Calculated properties

GeSe2 (amorphous), one NH3 molecule, at one cell's lowest site, centred 2.62 Å from the nearest atom of the undisturbed glass, closest contact N to Ge 2.25 Å
functional: PBE0-D3(BJ) on r2SCAN+rVV10 geometries
remark: not checked against measurements; a learned potential made the glass
incorporation energy relative to the isolated gas species (negative if bound): -0.57 eV

ZrN (Fm-3m), interstitial He, most stable site, He next to 4 N and 4 Zr, He taken from He gas
functional: r2SCAN+rVV10 on rescaled r2SCAN geometries
remark: not checked against measurements
heat of solution without zero-point correction: 3.97 eV
impurity solution energy after r2SCAN zero-point correction: 4.11 eV

RuAl (Pm-3m), scandium replacing ruthenium, rich limits set by the pure elements or spontaneous vacancies, ignoring other compounds
functional: PBEsol on r2SCAN geometries
remark: not checked against measurements
Sc impurity formation energy in the Ru-rich limit, referenced to bulk Sc: 0.37 eV
Sc impurity formation energy in the Al-rich limit, referenced to bulk Sc: -0.89 eV

Sc2O3 (amorphous), one Kr atom, at one cell's lowest site, centred 2.29 Å from the nearest atom of the undisturbed glass, closest contact Kr to Sc 2.64 Å
functional: r2SCAN on r2SCAN+rVV10 geometries
remark: not checked against measurements; a learned potential made the glass; bonds of the glass change
incorporation energy relative to the isolated gas species (negative if bound): 2.61 eV

RuSi (Pm-3m), beryllium replacing ruthenium
functional: r2SCAN
remark: not checked against measurements
Be impurity formation energy, referenced to bulk Be and bulk Ru: 2.94 eV

an extra Zn atom in amorphous Ni50Zr50, relaxed from the largest voids, mean over sites
functional: r2SCAN
remark: not checked against measurements; a learned potential made the glass
E_sol (ref. bulk Zn): -0.01 eV
E_sol at the TS of the minimum-barrier hop (vs. bulk Zn): 0.75 eV

LaAlO3 (amorphous), one Kr atom, at one cell's lowest site, centred 1.92 Å from the nearest atom of the undisturbed glass, closest contact Kr to O 2.87 Å
functional: r2SCAN on r2SCAN+rVV10 geometries
remark: not checked against measurements; a learned potential made the glass; bonds of the glass change
incorporation energy relative to the isolated gas species (negative if bound): 1.40 eV

niobium interstitial in amorphous WSi2, relaxed from the largest voids, mean over sites
functional: RPBE on r2SCAN geometries
remark: not checked against measurements; a learned potential made the glass
E_sol (ref. bulk Nb): -0.80 eV

iridium interstitial in amorphous La2Hf2O7, charge +2, Fermi level at mid-gap, mean over cells' lowest sites
functional: r2SCAN
remark: not checked against measurements; a learned potential made the glass; the glass settled further in some cells
E_sol (ref. bulk Ir): 3.10 eV
solution energy relative to a free Ir atom: -4.00 eV

MoC (P-6m2), gallium replacing molybdenum, rich limits set by the pure elements or spontaneous vacancies, ignoring other compounds
functional: RPBE on r2SCAN geometries
remark: not checked against measurements
Ga impurity formation energy in the Mo-rich limit, referenced to bulk Ga: 4.11 eV
Ga impurity formation energy in the C-rich limit, referenced to bulk Ga: 3.75 eV

Ta (Im-3m), bromine interstitial, most stable site, Br next to 6 Ta, Br taken from Br2 gas
functional: r2SCAN
remark: not checked against measurements
heat of solution without zero-point correction: 3.74 eV
E_sol (with ZPE): 3.78 eV

platinum interstitial in amorphous Al2O3, charge +3, Fermi level at mid-gap, mean over cells' lowest sites
functional: HSE06 on r2SCAN geometries
remark: not checked against measurements; a learned potential made the glass
solution energy relative to a free Pt atom: 0.55 eV